DFT results

## Mo self-adatom at a close-packed step on Mo(110), In impurities filling alternate edge positions
r2SCAN+rVV10 results
remark: the adatom is metastable, as it's lower once it enters or rearranges the surface; the slab's magnetism may be an artefact; the added element's arrangement is assumed
distance to the nearest Mo atom (at the step's foot): 2.37 Å
Bader charge (at the step's foot): -0.10 e
magnitude of its Hirshfeld spin moment (at the step's foot): 0.01 μB

## α-SiO2(0001) (quartz) with 9.7 geminal Si–OH groups per nm², Cl atom (bonded to Mo; one of 4 alike) of intact adsorbed MoOCl4, coverage 0.70 × 10¹⁴ cm⁻²
PBEsol ΔSCF on r2SCAN+rVV10 geometries results
remark: not checked against measurements
core-level Cl 2p3/2 binding-energy shift (relative to Cl bonded to Mo in gaseous MoOCl4): -0.92 eV

## Al at the Σ11 (113)[1-10] symmetric tilt grain boundary in fcc Ir, one solute atom per 0.86 nm²
r2SCAN results
remark: only its sign was checked against measurements
Rice-Wang change in the work of separation per solute atom (negative if embrittling) (solute at its most stable site on either fracture surface): -0.47 eV
change in the work of separation per area (solute at its most stable site on either fracture surface): -0.09 J/m²

## Sr-doped monoclinic HfO2 (P21/c) with Sr on 9.38% of cation sites and charge-compensating vacancies on 4.69% of O sites, 0 GPa, Hf29Sr3O61 quasirandom supercell, single configuration
r2SCAN+rVV10 results
mean Born effective charge of Sr: 2.58 e
mean Born effective charge of Hf: 5.05 e
mean Born effective charge of O: -2.53 e

## Al2O3 on cation-terminated In0.5Ga0.5As(001), Ga atom (bonded to 3 As at 2.38 to 2.45 Å; 3.1 Å from the defect's centre; 3.1 Å into the In0.5Ga0.5As from the interface) at an As vacancy (charge +1; 4.8 Å into the In0.5Ga0.5As from the interface) in a stack
HSE06 results
remark: one small model of the interface; the alloy is an ordered stand-in
intrinsic-atomic-orbital (IAO) charge of Ga (ground state): 0.26 e

## the gas-phase ion-pair formation e⁻ + RuH(PF3) → RuH⁺ + PF3⁻ + e⁻
ωB97M-V//ωB97X-D3(BJ) results
remark: not checked against measurements; a ground state's spin is unsure
thermochemical threshold energy at 0 K: 10.52 eV

## gas-phase reaction Ru(C2H5)Cp(CO)2 → RuHCp(CO)2 + C2H4
transition-state theory on ωB97M-V//PBE0-D3(BJ) with Lindemann falloff results
remark: this method missed its lab check on main-group rates; a bond opens before this saddle, over an unknown barrier
log10 of an upper bound on the rate constant in s⁻¹ (300 °C, in 100 Pa of N2): -5.0

## In_Si in IrSi(011) (Si termination, depth 4.5 Å), cell edges b₀ < a₀ < c₀
RPBE on rescaled rev-vdW-DF2 geometries results
remark: the same calculation in rev-vdW-DF2 missed its lab check on pure metals; a whole plane shifted sideways, so it may depend on the slab's size
substitution energy (In taken from gaseous InH3 minus 3/2 H2, Si returned to solid Si): 0.42 eV

## wurtzite-type Al0.67Sc0.33N doped with calcium on 2.08% of the cation sites and oxygen on 2.08% of the anion sites, 0 GPa, Al31Sc16CaN47O quasirandom supercell, single configuration
r2SCAN+rVV10 results
remark: this method missed its lab check
electromechanical coupling kt²: 24.0 %

## Rh2Si (Pnma), 0.2 at.% excess Rh
PBEsol + transition-state theory with r2SCAN vibrations results
remark: the same calculation in r2SCAN missed its lab check on diffusion in compounds; a lower path may exist
Arrhenius activation energy at 300 °C of the net-transport (not tracer) diffusivity of whole formula units (along b): 3.20 eV
log10 of the net-transport (not tracer) diffusivity of whole formula units in cm²/s at 100 °C (along b): -47.1
log10 of the net-transport (not tracer) diffusivity of whole formula units in cm²/s at 300 °C (along b): -32.2
log10 of the net-transport (not tracer) diffusivity of whole formula units in cm²/s at 400 °C (along b): -27.9

## electron-impact ion-pair formation from gas-phase HNCO giving H⁺ and NCO⁻, parent molecule: isocyanic acid
r2SCAN-D4//ωB97X-D3(BJ) results
remark: not checked against measurements
thermochemical threshold energy at 0 K: 14.87 eV

## Ru (P63/mmc), step along [0001] on the (10-10) surface, unreconstructed, terrace ending in a close pair of planes, one layer high, from the vicinal (3-1-20) surface with terraces 6.7 Å wide, second lowest-energy edge termination in PBEsol, whose least coordinated atom is Ru with 5 neighbours
RPBE on rescaled PBEsol geometries results
remark: the same calculation in r2SCAN+rVV10 missed its lab check
step formation energy per period: 951 meV
step formation energy per length: 221.3 meV/Å

## phosphosilicate glass (P/Si molar ratio 0.125, simulated as Si32P4O74), reaction Si-O + HCl → Si-Cl + H-O of one molecule with one Si-O bond, reactant geometry with the molecule by one typical bond, r(Si–O) = 1.61 Å, θ(Si–O–Si) = 158°, CN(attacked Si) = 4 O, CN(leaving O) = 2 Si
r2SCAN+rVV10 results
remark: the glass is a bond-switching model
Bader charge of the attacked Si: 3.28 e
Bader charge of the leaving O: -1.64 e
Bader charge of the molecule's Cl: -0.39 e
Bader charge of the transferred H: 0.38 e

## gas-phase dissociative ionization e⁻ + Ru(CNMe) → Ru + CNMe⁺ + 2 e⁻, CNMe: methyl isocyanide
ωB97M-V//ωB97X-D3(BJ) results
remark: not checked against measurements; an atom's spin-orbit lowering may be too small
thermochemical threshold energy at 0 K: 13.17 eV

## gas-phase dissociative ionization e⁻ + Htriaz → (CH3)2CHNHNNC(CH3)2⁺ + H + 2 e⁻, parent molecule: 1,3-diisopropyltriazene
B2GP-PLYP-D3(BJ)//ωB97X-D3(BJ) results
remark: this method's mean absolute error is over its lab check's limit
thermochemical threshold energy at 0 K: 9.20 eV

## amorphous Ga2O3 (a-Ga2O3), Ga atom (bonded to 4 O; 2.44 Å from the defect) at interstitial H (charge +1; as a hydroxyl; nearest metals Ga at 2.3 Å, Ga at 2.4 Å, Ga at 2.4 Å, Ga at 2.8 Å and Ga at 3.0 Å)
r2SCAN results
remark: such values missed their lab check; a learned potential made the glass
quadrupole coupling C_Q of ⁷¹Ga: -16.8 MHz
field-gradient asymmetry η: 0.41

## amorphous oxide of In and Zn in the atomic ratio 1:1, Zn atom (neighbours O at 1.88, 1.92 and 1.95 Å; H at 1.67 Å; nearest metal Zn at 2.96 Å; 1.67 Å from the defect) at interstitial H (charge -1; as H on metal; nearest metals Zn at 1.7 Å, In at 1.8 Å, In at 3.1 Å, Zn at 3.1 Å and In at 3.3 Å)
HSE06 ΔSCF on r2SCAN geometries results
remark: not checked against measurements; a learned potential made the glass; usually not the lowest form at this charge; includes a lasting rearrangement of the glass; without the cell's charged background, about 0.2 eV higher per unit of positive charge
core-level Zn 2p binding-energy shift (relative to its element's mean in the defect-free film): -0.24 eV

## SiO2/Si(110) (model 2), model's 104 Si atoms bonded to four Si in the Si in a stack
PBEsol on HSE06 geometries results
remark: atoms' shifts narrowly missed their lab check; one small model of the interface; the frozen core made Si's shifts 12% too large in test molecules
mean initial-state Si 2p binding-energy shift (relative to the mean line inside the Si): -0.01 eV
lowest initial-state Si 2p binding-energy shift (relative to the mean line inside the Si): -0.61 eV
highest initial-state Si 2p binding-energy shift (relative to the mean line inside the Si): 0.31 eV

## GeSi3 (P-4m2), Ti_Ge defect, ordered phase of the alloy
HSE06 results
distance from the Ti atom to its nearest neighbour, Si (charge 0): 2.43 Å
displacement of the Ti atom from the lattice site (charge 0): 0.69 Å

## gaseous ScEtCl2, name: dichloro(ethyl)scandium
ωB97X-D3(BJ) results
zero-point energy: 1.791 eV

## free pair of neutral sulfur and selenium atoms, lowest electronic state obtained, classical binary collision, repulsive part of the potential only, energy in the centre-of-mass frame
scalar-relativistic CCSD(T) results
remark: not checked against measurements
momentum-transfer cross section (at 100 eV): 3.68 Å²
momentum-transfer cross section (at 300 eV): 2.13 Å²
momentum-transfer cross section (at 1000 eV): 1.06 Å²

## Al7ScN8 (Cm), P_Al defect, ordered-alloy cell, site 2a, N coordination number 4, mean interatomic distance to these N atoms 1.91 Å
HSE06 results
remark: a charge may not be stable
zero phonon line (hole capture at charge -1): 4.41 eV
relaxation energy (hole capture at charge -1): 1.54 eV
mean phonon energy (hole capture at charge -1): 52 meV
lower bound on the Huang Rhys factor (hole capture at charge -1): 29.5
classical barrier to nonradiative capture (hole capture at charge -1): 1.34 eV
emission peak if radiative (hole capture at charge -1): 2.87 eV

## the gas-phase dissociative electron attachment e⁻ + Te(CF3)Cl → TeCl⁻ + CF3
r2SCAN-D4//ωB97X-D3(BJ) results
remark: not checked against measurements
thermochemical threshold energy at 0 K: -0.31 eV

## diamond cubic Si (Fd-3m), Ru_i defect, charge +1, spin 1/2, about D2d symmetry, nucleus: Ru with 10 Si at 2.44 to 2.77 Å, part of the defect and with the most spin
HSE06 results
net spin on the atom (in its Voronoi cell): 0.600 electrons
net s spin on the atom (in its PAW sphere): 0.002 electrons
net d spin on the atom (in its PAW sphere): 0.566 electrons